Simulation summary

HSE predicts that a C(Si) center in Si-I has an only stable charge of 0.00 e.

LAK on r2SCAN geometries gives SiGe (F-43m) with In on 0.926% of the Ge sites (2.2×10²⁰ cm⁻³) (ordered alloy, periodic array of neutral dopants, at the undoped r2SCAN lattice, no spin-orbit coupling) (remark: the same calculation in HSE06 missed its lab check) an optical effective mass of the holes of 0.322 m_e and a unscreened plasma energy of 0.964 eV.

rev-vdW-DF2 gives atomic I adsorbate/Ir(111) system a zero-point energy change on adsorption of 0.02 eV, a net Bader charge on the adsorbate of 0.08 e, a work function change on adsorption (one adsorbate per 1.03 nm²) of -0.57 eV and a highest harmonic wavenumber of the adsorbate of 128 cm-1.

ωB97M-V/SMD//B3LYP-D4 with no outer waters gives aqueous [Fe(NH3)3(OH)(H2O)]⁺ (trigonal bipyramidal, quintet) a lowest Wiberg bond order from Fe to ammonia of 0.18, a highest Wiberg bond order from Fe to ammonia of 0.21, a Wiberg bond order from Fe to hydroxide of 0.38 and a Wiberg bond order from Fe to water of 0.10.

r2SCAN+rVV10 gives adsorbed CF2 on bare Pd(111) (coverage 0.95 per nm², intact) a deformation energy of the surface of 0.11 eV, a deformation energy of the adsorbate of 0.06 eV, an interaction energy of the deformed adsorbate and surface of -3.05 eV, a nonlocal dispersion term of the adsorption energy of -0.23 eV, a zero-point energy change on adsorption of 0.07 eV and a highest harmonic wavenumber of the adsorbate of 1059 cm-1.

LAK on r2SCAN geometries predicts that crystalline InGaZnO4 (R3m) at a substitutional Al doping level of 1.4×10²¹/cm³ (Zn-site fraction 11.1%) (crystal with Ga and Zn in separate layers, periodic array of neutral dopants, at the undoped r2SCAN lattice, no spin-orbit coupling) (remark: not checked against measurements) has a shift of the valence band edge on doping (aligned at the host's cores) of -0.145 eV, a spectral weight kept by the valence band edge of 77 %, a share of the valence band edge on Al of 0.1 %, a shift of the conduction band edge on doping (aligned at the host's cores) of -0.036 eV, a spectral weight kept by the conduction band edge of 100 % and a share of the conduction band edge on Al of 0.7 %.

ωB97M-V/SMD//B3LYP-D4 predicts that the aqueous-phase reaction of OH⁻ with Si(OH)3-SiH3 (Si cluster model) that breaks the Si-Si bond (1 further explicit water, etchant at 1 mol/L, associative path) (remark: this method missed its lab check; with so few waters the separated reactants lie too high, so the etchant seems too reactive) has a gas-phase electronic part of the Gibbs energy barrier at 25 °C of 16.3 kJ/mol, a continuum solvation part of the Gibbs energy barrier at 25 °C of 25.9 kJ/mol, a zero-point part of the Gibbs energy barrier at 25 °C of -1.4 kJ/mol, a thermal enthalpy part of the Gibbs energy barrier at 25 °C of -3.4 kJ/mol and an entropic (-TΔS) part of the Gibbs energy barrier at 25 °C of 8.5 kJ/mol.

transition-state theory on ωB97M(2)//PBE0-D3(BJ) predicts that the gas-phase reaction SiMe3(NMe2) + H2O → SiMe3(OH) + HNMe2 (remark: not checked against measurements; the barrier from the reactants' complex may be much higher) has a log10 of the rate per molecule in s⁻¹ under 100 Pa of the co-reactant (200 °C) of -7.4, a log10 of the rate per molecule in s⁻¹ under 100 Pa of the co-reactant (300 °C) of -5.8 and a log10 of the rate per molecule in s⁻¹ under 100 Pa of the co-reactant (400 °C) of -4.6.

GGA-PBEsol gives In solute atom at the [0001]-tilt Σ7 (21-30) symmetric GB in hexagonal close-packed Ru (one solute atom per 0.61 nm²) (remark: only its sign in r2SCAN was checked against measurements; the host has moments that may be an artifact) a Rice-Wang change in the work of separation per solute atom (negative if embrittling) (solute at its most stable site on either fracture surface) of -1.23 eV.

ωB97M-V/SMD//B3LYP-D4 gives the second transition state in the aqueous cleavage of the Si-H bond of SiF3-H by OH⁻ (3 further explicit waters, etchant at 1 mol/L, associative path; at this point: Si-O forms, Si-H breaks and 3 H transfers) a Si-H Wiberg bond order (bond to the leaving group) of 0.45, an intrinsic atomic orbital charge on the central Si of 1.82 e, an intrinsic atomic orbital charge on the leaving H of -0.30 e and a Si-O Wiberg bond order (forming bond) of 0.54.

B3LYP-D4/C-PCM gives the fifth transition state in the aqueous cleavage of the Si-O bond of SiF3-OAs(OH)2 (a cluster model of arsenic-doped oxide) by HF2⁻ (3 further explicit waters, etchant at 1 mol/L, associative path; at this point: 3 H transfers) a Si-O distance (bond to the leaving group) of 1.789 Å and a magnitude of the imaginary frequency of 503 cm-1.

r2SCAN+rVV10 predicts that the C11b MoSi2(110) / one sheet of graphene / C11b MoSi2(110) junction (listed from the bottom up, matched at 4:13:4 surface cells, strained by up to 1.1%, each crystal's close-packed rows turned from the last one's by 16° then 16°, taking the sheet's zigzag rows) (remark: an idealized interface) has an interlayer spacing (between the lower MoSi2 and the graphene) of 3.30 Å, a shortest Si-C distance (between the lower MoSi2 and the graphene) of 3.30 Å and a shortest Mo-C distance (between the lower MoSi2 and the graphene) of 3.28 Å.

PBE0-D3(BJ)//ωB97X-D3(BJ) predicts that the gas-phase dissociative ionization e⁻ + AlCl2(OH2) → AlCl2⁺ + H2O + 2 e⁻ (remark: not checked against measurements) has a thermochemical threshold energy at 0 K of 8.76 eV.

B2GP-PLYP-D3(BJ)//ωB97X-D3(BJ) predicts that gaseous CHCl (name: chloromethylene) (remark: not checked against measurements) has an anion vertical detachment energy of 1.56 eV.

r2SCAN+rVV10 predicts that the reaction La* + 3 Cl* + HI(g) → La vacancy + LaCl2I(g) + HCl(g) at a top La atom (originally bonded to 8 Cl) on LaCl3 surface with (10-10) orientation (1.96 nm² cell) (remark: this method missed its lab check on which materials etch) has an overall reaction energy per atom removed of 4.95 eV.

PBE0-D3(BJ)/SMD//B3LYP-D4 gives the aqueous HF + HCl etch step that breaks the Si-Ge bond of the SiGe model cluster Si(GeH3)(OH)2-GeH3 (3 further explicit waters, etchant at 1 mol/L, its parts already together, associative path) (remark: this method missed its lab check; in ωB97M-V/SMD it lies below a neighboring minimum, so is no barrier from that side) a Gibbs energy of the third transition state relative to the separated reactants (2 H transfers, 25 °C) of 54.8 kJ/mol.

GGA-PBEsol predicts that Ni substituting for Al at the coincidence interface of NiAl(110) with O-terminated α-quartz SiO2(0001) (one antisite atom per 1.74 nm², matched at 15:8 surface cells, rotated by 30°, SiO2 strained by 2.9% and 0.8%) (remark: the same calculation in r2SCAN missed its lab check; an idealized interface, with no sites tried inside the SiO2; the partner has distorted; the conductor would break within itself first; the fracture surfaces are metastable; the bare oxygen-rich face may have a lower form) has a Rice-Wang change in the work of separation per antisite atom (negative if embrittling) (antisite atom on the NiAl fracture surface) of -0.39 eV.

B2GP-PLYP-D3(BJ)//ωB97X-D3(BJ) gives the gas-phase ion-pair formation e⁻ + BMe2(StBu) → BMe(StBu)⁺ + CH3⁻ + e⁻ (remark: not checked against measurements) a thermochemical threshold energy at 0 K of 10.09 eV.

PBEsol ΔSCF on r2SCAN+rVV10 geometries predicts that a C atom (bonded to 3 H and Ga, and to Mo of the surface) of intact adsorbed GaMe3 on p(2×1)-O/Mo(110) (0.5 ML, threefold hollow) (coverage 0.89 per nm²) (remark: its lab check passed, but had no case like this; at best metastable, as a reacted form is lower) has a core-level C 1s binding energy (from the Fermi level, calibrated to one measured line) of 283.43 eV.

ωB97M-V//ωB97X-D3(BJ) predicts that the gas-phase dissociation SnH2(NH3)⁺ → SnH2⁺ (as loosely held pieces) + NH3 (remark: not checked against measurements) has a dissociation energy at 0 K of 1.23 eV.

HISS gives an As(Si) center in β-Si3N4 (net spin 1 μB at charge -2 and 0 μB at charge -3) (remark: it has rearranged away from the named sites; one charge is never the lowest (negative U); such values missed their lab check) a relaxation energy (charge -2, from the geometry of charge -3) of 1.26 eV, a Huang Rhys factor (charge -2, from the geometry of charge -3) of 31, an effective phonon energy (charge -2, along the -2/-3 configuration coordinate) of 36 meV, a relaxation energy (charge -3, from the geometry of charge -2) of 1.17 eV, a Huang Rhys factor (charge -3, from the geometry of charge -2) of 29 and an effective phonon energy (charge -3, along the -2/-3 configuration coordinate) of 35 meV.

ωB97M-V//ωB97X-D3(BJ) gives the gas-phase dissociative electron attachment e⁻ + GeMeBr → GeMe + Br⁻ (remark: not checked against measurements) a thermochemical threshold energy at 0 K of 0.27 eV.

r2SCAN+rVV10 gives the reaction Si-C + H2 → Si-H + H-C of one molecule with one Si-C bond in hybrid organosilica glass (SiCOH) with CH2 substituted for one in four bridging oxygens (simulation cell Si32C16O48H32) (at one 1.88 Å bond picked as typical, with the attacked Si bonded to 2 O and 2 C, and the leaving C to 2 H and 2 Si at angles of 107°, 108° and 118° to the bond, before the molecule comes) (remark: the glass is a bond-switching model) a Bader charge of the attacked Si of 3.03 e and a Bader charge of the leaving C of -1.46 e.

r²SCAN gives an In atom (bonded to 5 O; to 6 O without the defect; 2.59 Å from the defect) at an O vacancy (charge 0; the missing O was bonded to 2 In and 2 Zn; nearest metals In at 1.5 Å, Zn at 1.9 Å, In at 2.6 Å, Zn at 3.0 Å and Zn at 3.0 Å) in amorphous indium-zinc oxide (1:2 In:Zn) (remark: such values missed their lab check, which had only other elements; a learned potential made the glass) a quadrupole coupling C_Q of ¹¹⁵In of -263 MHz and a field-gradient asymmetry η of 0.83.

r²SCAN predicts that a Hf(Cu) center in CuAl2 (I4/mcm) has a magnetic moment of Hf of 0.0 μB, a relaxation volume of 19.2 Å³, a shortest Hf-Cu distance of 2.58 Å and a shortest Hf-Al distance of 2.64 Å.

r²SCAN predicts that a Zn atom (bonded to 4 O; 3.50 Å from the defect) at an O vacancy (charge 0; the missing O was bonded to 1 In, 1 Ga and 1 Zn; nearest metals Ga at 1.7 Å, In at 1.8 Å, Zn at 2.5 Å, Zn at 3.3 Å and Zn at 3.5 Å) in amorphous oxide with a metal composition of In:Ga:Zn = 1:3:6 (remark: not checked against measurements; a learned potential made the glass; with the core hole its sign may differ) has an initial-state Zn 1s binding-energy shift (relative to its element's mean in the defect-free film) of -0.02 eV and an initial-state Zn 1s binding-energy shift (relative to the same atom without the defect) of 0.06 eV.

ωB97M-V/SMD//B3LYP-D4 predicts that the aqueous cleavage of the Si-N bond of SiH(OH)2-NHSiH3 (a cluster model of silicon nitride) by water (3 further explicit waters, in pure water, direct path with no adduct) (remark: this method missed its lab check; ωB97M-V's Si-N barriers are far below those from measured etch rates) has a gas-phase electronic part of the Gibbs energy barrier at 25 °C of 73.4 kJ/mol, a continuum solvation part of the Gibbs energy barrier at 25 °C of -30.6 kJ/mol, a zero-point part of the Gibbs energy barrier at 25 °C of 0.8 kJ/mol, a thermal enthalpy part of the Gibbs energy barrier at 25 °C of 0.2 kJ/mol and an entropic (-TΔS) part of the Gibbs energy barrier at 25 °C of 38.8 kJ/mol.

LAK + Boltzmann transport gives face-centred cubic aluminum (100) surface carrying one nitrogen adatom per surface cell (128 Å² surface cell) (remark: the same calculation in r2SCAN missed its lab check) a diffuseness 1 - p of electron scattering (share of drift momentum lost, 0 if specular) of 0.508, an added resistivity times thickness per surface of a thick film of 5.88 μΩ cm nm, a diffuse-scattering cross-section per defect of 56.2 Å² and a rise in resistivity times thickness over the clean surface's, scaled to one defect per nm² of 6.51 μΩ cm nm.

r²SCAN predicts that the (314) twin boundary in WSi2 with the C11b structure has a shortest Si-Si distance of 2.26 Å, a shortest Si-W distance of 2.45 Å and a shortest W-W distance of 2.96 Å.

LAK on r2SCAN geometries predicts that an O atom (bonded to 3 In; 3.62 Å from the defect) at an O vacancy (charge +2; the missing O was bonded to 1 In and 2 Ga; nearest metals In at 2.1 Å, Ga at 2.3 Å, Ga at 2.5 Å, Ga at 2.6 Å and Ga at 3.5 Å) in amorphous oxide with a metal composition of In:Ga:Zn = 2:3:1 (remark: such values missed their lab check; a learned potential made the glass) has a quadrupole coupling C_Q of ¹⁷O of 3.31 MHz.

a collision-limit estimate on r2SCAN-D4//PBE0-D3(BJ) gives the gas-phase reaction VCl2 → VCl + Cl (remark: not checked against measurements) a log10 of an upper bound on the high-pressure rate constant in s⁻¹ (200 °C) of -34.1, a log10 of an upper bound on the high-pressure rate constant in s⁻¹ (300 °C) of -25.2 and a log10 of an upper bound on the high-pressure rate constant in s⁻¹ (400 °C) of -18.9.

HSE06-D3(BJ)//r2SCAN+rVV10 predicts that the etch step (*O)3Si(CH3) + HF(g) + HF(g) → (*O)3SiF + CH4(g) + HF(g) (HF replacing CH3, with a second HF as the proton's relay) on amorphous SiO2 with 4.1 Si-CH3 per nm² (at the Si that starts bonded to O at 1.62, O at 1.64, O at 1.67 and C at 1.85 Å, whose 1.85 Å bond breaks, 1.45 nm² cell) (remark: may include the release of crowding strain; one patch of a glass that a learned potential made; one site of one small amorphous model) has a calculated gap of the thin slab with its surface states (after the step, with any gaseous product gone) of 7.06 eV, a highest occupied level of the slab (after the step, with any gaseous product gone, relative to vacuum) of -8.23 eV and a lowest unoccupied level of the slab (after the step, with any gaseous product gone, relative to vacuum) of -1.17 eV.